According to r2SCAN+U, AgNiO(AsO4) (P-1) has a mean Bader charge (Ag) of 1.11 e, a mean Bader charge (Ni) of 1.50 e, a mean Bader charge (As) of 2.81 e and a mean Bader charge (O) of -1.08 e.

According to r2SCAN+U+rVV10, K2LiNiBr6 (R-3m) has an electrons per atom (filled shells, K 3p) of 6.0, a band centre from the Fermi level (filled shells, K 3p) of -12.41 eV, an electrons per atom (filled shells, Ni 3d) of 8.3, a band centre from the Fermi level (filled shells, Ni 3d) of -3.51 eV, an electrons per atom (filled shells, Br 4p) of 5.5 and a band centre from the Fermi level (filled shells, Br 4p) of -1.62 eV.

At the DFT (r2SCAN) level, Mg4PdZn3 (P4/mmm) (remark: metallic, and in good metals electrons carry most of the heat) shows a bulk over shear modulus of 2.34, a longitudinal sound speed of 4.58 km/s, a transverse sound speed of 2.39 km/s, a mean sound speed of 2.68 km/s, a Debye temperature of 311 K and a minimum lattice thermal conductivity of 0.79 W/(m K).

According to DFT (r2SCAN), HfPt4Zn2Ga (P4/mmm) has an interband ε2 (3 eV) of 13 and an interband ε2 (5 eV) of 8.3.

At the DFT (r2SCAN) level, SrCu2O3 (Cmmm) shows a net magnetic moment of 0.00 μB per atom.

At the DFT (r2SCAN) level, TaVFe2 (P4/mmm) shows an interband ε2 (3 eV) of 20 and an interband ε2 (5 eV) of 11.

At the r2SCAN+rVV10 shifted to the HSE06 gap level, C12H16Cl2N2O (P-1) shows a refractive index at long wavelengths of 1.75, an electronic permittivity of 3.06, a refractive index at 589 nm of 1.80, a birefringence at long wavelengths of 0.217, a birefringence at 589 nm of 0.238 and a Abbe number of 21.

According to DFT (r2SCAN), Li2SnTeO6 (Pnn2) has a field gradient Vzz (Sn) of -5.78 ×10²¹ V/m², a field gradient's asymmetry (Sn) of 0.16, a field gradient Vzz (Te) of -4.22 ×10²¹ V/m² and a field gradient's asymmetry (Te) of 0.33.

According to r2SCAN+rVV10, C14H22O8P2S2 (P-1) has a bulk over shear modulus of 2.38, a longitudinal sound speed of 3.63 km/s, a transverse sound speed of 1.88 km/s, a mean sound speed of 2.11 km/s, a Debye temperature of 296 K and a minimum lattice thermal conductivity of 0.92 W/(m K).

According to DFT (r2SCAN), MgIrSn3 (C2/m) has a nearest neighbours (Ir–Sn) of 2.65 Å and a nearest neighbours (Mg–Ir) of 2.66 Å.

At the r2SCAN shifted to the HSE06 gap level, zinc-blende AlP (F-43m) shows a direct absorption at 589 nm of 0.00 per μm and an efficiency of an ideal solar cell 0.5 μm thick by direct absorption of 0.0 %.

At the r2SCAN+rVV10 level, SrTeS3 (P21/m) shows a mean Bader charge (Sr) of 1.54 e, a mean Bader charge (Te) of 1.29 e and a mean Bader charge (S) of -0.94 e.

At the DFT (r2SCAN) level, Sr2Pd3Zn (P63/mmc) (remark: metallic, and in good metals electrons carry most of the heat) shows a bulk over shear modulus of 2.80, a longitudinal sound speed of 3.84 km/s, a transverse sound speed of 1.89 km/s, a mean sound speed of 2.12 km/s, a Debye temperature of 231 K and a minimum lattice thermal conductivity of 0.57 W/(m K).

At the DFT (r2SCAN) level, Sr2LaAu (P4mm) shows a resistivity times mean free path along worst axis of 200 ×10⁻¹⁶ Ω m².

According to DFT (r2SCAN), HfMnSb2 (P-3m1) has a resistivity times mean free path along worst axis of 19.2 ×10⁻¹⁶ Ω m² and a spin polarisation of current of 30 %.

At the DFT (r2SCAN) level, Ti4GeC2Sb (P-6m2) shows an electrons per atom (filled shells, Ti 3d) of 2.9, a band centre from the Fermi level (filled shells, Ti 3d) of -2.69 eV, an electrons per atom (filled shells, Ge 4s) of 1.5, a band centre from the Fermi level (filled shells, Ge 4s) of -8.69 eV, an electrons per atom (filled shells, Ge 4p) of 2.9 and a band centre from the Fermi level (filled shells, Ge 4p) of -3.03 eV.

At the r2SCAN+rVV10 level, AsS5F (P1) shows an electrons per atom (filled shells, As 4s) of 1.7, a band centre from the valence band top (filled shells, As 4s) of -9.87 eV, an electrons per atom (filled shells, As 4p) of 2.1, a band centre from the valence band top (filled shells, As 4p) of -4.29 eV, an electrons per atom (filled shells, S 3p) of 3.9 and a band centre from the valence band top (filled shells, S 3p) of -3.62 eV.

According to DFT (r2SCAN), ZrV2Mo (Immm) has a mean Bader charge (Zr) of 0.97 e, a mean Bader charge (V) of 0.16 e and a mean Bader charge (Mo) of -1.29 e.

According to r2SCAN+rVV10, C12H24MnN6O8 (P-1) has a site moments (Mn) of 4.18 μB.

According to DFT (r2SCAN), CaMgAg2Ga2 (P-3m1) has a colour CIELAB (L*) of 78, a colour CIELAB (a*) of 11, a colour CIELAB (b*) of -3 and a colour CIELAB (C*) of 11.

At the r2SCAN+U level, CuMn2Fe3(PO4)6 (P1) shows a mean electron effective mass of 3.40 electron masses.

At the hybrid DFT (HSE06) level, Ba5Bi4 (Cmce) shows a computed least direct gap of 0.78 eV, a computed band gap with spin-orbit coupling of 0.25 eV and a computed least direct gap with spin-orbit coupling of 0.52 eV.

According to hybrid DFT (HSE06), RbCu(SO4)2 (P-1) has a computed least direct gap of 2.20 eV and a computed band gap with spin-orbit coupling of 2.16 eV.

According to DFT (r2SCAN), BaRhAl9 (P63/mmc) has a reflectance (450 nm) of 65 %, a reflectance (550 nm) of 64 %, a reflectance (633 nm) of 66 % and a reflectance (650 nm) of 65 %.

At the DFT (r2SCAN) level, Rb3LaO3 (Imma) shows a formation energy of -2.04 eV per atom.

According to r2SCAN+rVV10, K3Mg2Br7 (Cmmm) has a volume of 30.4 Å³ per atom.

According to DFT (r2SCAN), Sc4TeSe3 (Pmmm) has a volume of 21.7 Å³ per atom.

At the r2SCAN+rVV10 level, CsMgAsS3 (P21/m) shows a volume of 27.6 Å³ per atom.

At the r2SCAN+rVV10 level, K2NaNpCl6 (P21/c) shows a volume of 28.5 Å³ per atom.

According to DFT (r2SCAN), Ni2Cu3Zn2 (P-1) has a nearest neighbours (Cu–Zn) of 2.49 Å and a nearest neighbours (Ni–Cu) of 2.50 Å.

According to DFT (r2SCAN), Hf2Ru3Sb2 (R3m) has a mean Bader charge (Hf) of 1.62 e, a mean Bader charge (Ru) of -1.02 e and a mean Bader charge (Sb) of -0.09 e.

According to DFT (r2SCAN), Pd8Ga2Bi (C2/m) has an absorption of a small sphere in water (400 to 700 nm) of 20 μm²/μm³ and an absorption of a small sphere in water (700 to 1350 nm) of 5.1 μm²/μm³.